RPBE//rev-vdW-DF2 gives the HfSi(210) surface reaction SiF₂I₂* → SiFI₂* + F* (Si-terminated slab, cell edges b < c < a) (remark: an adsorbate has partly split; it probably has a faster way to split) an energy barrier for the surface reaction from the adsorbed initial state of 0.74 eV. harmonic transition-state theory on r2SCAN+rVV10//rev-vdW-DF2 predicts that the reaction CH3CH2O* → CH3CHO* + H* on Pt(111) (remark: the same calculation in rev-vdW-DF2 missed its lab check on barriers) has a 200 °C forward rate constant, log10(k/s⁻¹) of 11.4, a 300 °C forward rate constant, log10(k/s⁻¹) of 11.7, a 400 °C forward rate constant, log10(k/s⁻¹) of 11.9 and a log10 of the reverse rate constant in s⁻¹ at 300 °C, per site at unit coverages of 6.7. r²SCAN predicts that a vacancy of Te next to interstitial H in zinc-blende CdTe in F-43m (charge +1) has an avg. Bader charge (2 Cd sites, 2.2 Å from defect center) of 0.66 e, an avg. Bader charge (2 Cd sites, 3.9 Å from defect center) of 0.57 e, an avg. Bader charge (3 Te sites, 4.2 Å from defect center) of -0.60 e, an avg. Bader charge (3 Te sites, 4.3 Å from defect center) of -0.60 e, an avg. Bader charge (2 Te sites, 4.7 Å from defect center) of -0.58 e and an avg. Bader charge (2 Cd sites, 5.0 Å from defect center) of 0.59 e. ωB97M-V//r2SCAN+rVV10 predicts that the reaction Sn(tfac)3* + F* + Htfac(g) → Sn(tfac)4* + HF(g) (tfac = trifluoroacetylacetonate) at a top Sn atom (originally bonded to 5 O and 1 F) on rutile-structured SnO₂(110) after surface fluorination to 9.3 F/nm² (surface area of 1.29 nm² per cell) (remark: not checked against measurements; a state may be metastable; crowded by its periodic images; sensitive to the slab's thickness; the last uptake includes an O atom's return to its site) has a ΔE_rxn for the ligand-uptake step of 1.24 eV. RPBE//r2SCAN+rVV10 predicts that the reaction Hf(NMe2)4* → Hf vacancy + Hf(NMe2)4(g) at a top Hf atom (originally bonded to 6 F) on a-HfOF₂ (surface area of 1.39 nm² per cell) (remark: not checked against measurements; one site of one small amorphous model) has an energy to desorb the etch product of -1.86 eV. optB88-vdW on rev-vdW-DF2 geometries predicts that an ordered monolayer of the silanetriol C11H27NO3Si (O-H* + R-Si(OH)3 → O-Si(OH)2R* + H2O, R = 11-aminoundecyl) on β-Si3N4(0001) with 6.0 OH and 6.0 NH per nm² (2 molecules per nm², 1 per cell) (remark: this kind of calculation missed its lab check; such changes were mostly too negative; the silanes aren't cross-linked) has a ΔWF upon coating (vacuum-level offset, band bending not included) of -1.36 eV. PBEsol ΔSCF on r2SCAN+rVV10 geometries predicts that a surface Ga atom (bonded to 3 As, and to O of the adsorbate; 0.4 Å below the adsorbate-free surface's top heavy atom) beside reacted H2O2 (split into OH (on As) and OH (on Ga)) on bare In0.5Ga0.5As(110) (coverage 0.69 per nm²) (remark: its lab check passed, but had no case like this; the alloy is an ordered stand-in; its calibration, in a metal, may not carry over; other products may be lower) has a BE(Ga 2p3/2) relative to E_vac of the surface prior to adsorption (single-line experimental calibration) of 1121.20 eV. HSE06 gives an H-decorated N dangling bond with two Si neighbours near the interface of Si₃N₄ on the polar surfaces of GaN (GaN(0001)/a-Si₃N₄, Ga face, interface 1, distance 3.3 Å into a-Si₃N₄) (remark: one site in one model; the defect moves or rebonds away from this site; a lower structure may be missing; not checked against measurements) an energy change upon passivation, with atoms supplied by or released as H₂ molecules and the Fermi energy at the center of the GaN bandgap (negative when exothermic) of -1.61 eV.